With HSE, we obtain for Ta-site Ti in Ni3S8Ta2 in Pbam a transition level above valence band (0/-1) of 0.38 eV and a transition level below conduction band (0/-1) of 0.71 eV.
Calculations on an O vacancy defect in rock-salt strontium oxide in Fm-3m with r2SCAN with HSE06 band edges (remark: further charges may be stable) yield an emission width at 300 K (electron capture at charge +2) of 0.53 eV.
With r²SCAN, we obtain for a dilute Si solute in cubic tantalum nitride (remark: it replaces Ta; with a chemical potential of -0.6 eV for the replaced atom) a heat of solution from its element of -0.02 eV.
Calculations on the (130) surface plane of Ru3Sc2Ta in Cmmm (terminated by a half layer of Ru, with Sc2Ta beneath) with r²SCAN yield a work function of 3.69 eV.
With r2SCAN with HSE06 band edges, we obtain for an O vacancy defect in O6ScY3 in Cmc2_1 (site 8b at 0.16 0.01 0.27) an emission width at 300 K (hole capture at charge +1) of 0.68 eV.
With r²SCAN, we obtain for the (110) surface of HfSi2O6 in C2/c (ending in O over HfO) a filled surface states above valence top of 0.33 eV, an empty surface states below conduction bottom of 0.48 eV and a tensile surface stress averaged over directions of 2.3 N/m.
Calculations on a random alloy of Mg0.892Ca0.108O in Fm-3m with HSE yield a calculated band gap with spin-orbit coupling of 6.25 eV and a calculated gap bowing of 2.72 eV.
Calculations on Mg-site Li in ordered MgTe0.5Se0.5 in P3m1 (site 1a at 0 0 0) with r2SCAN+rVV10 with HSE06 band edges (remark: further charges may be stable) yield a unpaired electrons (charge 0) of 1 and a unpaired electrons (charge -1) of 0.00.
With r2SCAN with HSE06 band edges, we obtain for an Al self-interstitial in ordered Ga0.5Al0.5P in R3m (remark: further charges may be stable) a zero phonon line (electron capture at charge +3) of 1.26 eV, a relaxation energy (electron capture at charge +3) of 0.08 eV, an emission peak if radiative (electron capture at charge +3) of 1.19 eV and an emission width at 300 K (electron capture at charge +3) of 0.15 eV.
Calculations on CrNaP2Se6 in C2 with HSE yield a calculated layer band gap of 2.11 eV.
With r2SCAN+rVV10 with HSE06 band edges, we obtain for a Mg vacancy defect in Cd2MgTe3 in Cc (remark: further charges may be stable) a unpaired electrons (charge +2) of 0.00, a unpaired electrons (charge 0) of 0.00, a unpaired electrons (charge -1) of 1 and a unpaired electrons (charge -2) of 0.00.
With r²SCAN, we obtain for the (10-10) surface plane of barium hexafluorogermanate in R-3 (F-terminated, with F and F beneath, from the bulk band edges) an ionization energy of 9.74 eV.